ZnIn2Te4 (P-42m, No. 111) by r2SCAN+rVV10 => electron effective mass m_n* (density of states) 0.41 m₀, conduction-band effective DOS at 300 K 6.6e+18 per cm³, energy separation between the two lowest conduction bands 0.00 eV, m_h 0.55 m₀, m*_DOS,h 1.3 m₀, N_V (300 K) 3.6e+19 per cm³
Ba4CuInS6 (P2_1/c, No. 14) by r2SCAN+rVV10 => electron effective mass m_n* (density of states) 0.65 m₀, conduction-band effective DOS at 300 K 1.3e+19 per cm³, energy separation between the two lowest conduction bands 0.00 eV, m_h 4.4 m₀, m*_DOS,h 5.0 m₀, N_V (300 K) 2.8e+20 per cm³
RbOH (Cmc2_1, No. 36) by DFT (r2SCAN) => electron effective mass m_n* (density of states) 0.41 m₀, conduction-band effective DOS at 300 K 6.7e+18 per cm³, energy separation between the two lowest conduction bands 1.48 eV, m_h 2.9 m₀, m*_DOS,h 5.0 m₀, N_V (300 K) 2.8e+20 per cm³
C20H22F4O6S2 (C2, No. 5) by r2SCAN+rVV10 => electron effective mass m_n* (density of states) 8.9 m₀, conduction-band effective DOS at 300 K 6.6e+20 per cm³, energy separation between the two lowest conduction bands 0.00 eV, m_h 24 m₀, m*_DOS,h 10 m₀, N_V (300 K) 8.5e+20 per cm³
K3NaCo2Cl8 (P-3m1, No. 164) by r2SCAN+U+rVV10 => electron effective mass m_n* (density of states) 9.2 m₀, conduction-band effective DOS at 300 K 7e+20 per cm³, energy offset of the next same-spin conduction band 0.05 eV, m_h 22 m₀, m*_DOS,h 12 m₀, N_V (300 K) 1e+21 per cm³
Cs2HfCl4F2 (C2/m) by r2SCAN+rVV10 => electron effective mass m_n* (density of states) 5.1 m₀, conduction-band effective DOS at 300 K 2.9e+20 per cm³, energy separation between the two lowest conduction bands 0.90 eV, m_h 2.3 m₀, m*_DOS,h 3.6 m₀, N_V (300 K) 1.7e+20 per cm³
Li3NdHo2Te6 (C2/m) by r2SCAN+rVV10 => electron effective mass m_n* (density of states) 1.1 m₀, conduction-band effective DOS at 300 K 2.7e+19 per cm³, energy separation between the two lowest conduction bands 0.38 eV, m_h 0.55 m₀, m*_DOS,h 1.4 m₀, N_V (300 K) 4e+19 per cm³
C6H16ClN (P31c, No. 159) by r2SCAN+rVV10 => electron effective mass m_n* (density of states) 5.8 m₀, conduction-band effective DOS at 300 K 3.5e+20 per cm³, energy separation between the two lowest conduction bands 0.53 eV, m_h 2.2 m₀, m*_DOS,h 11 m₀, N_V (300 K) 9.6e+20 per cm³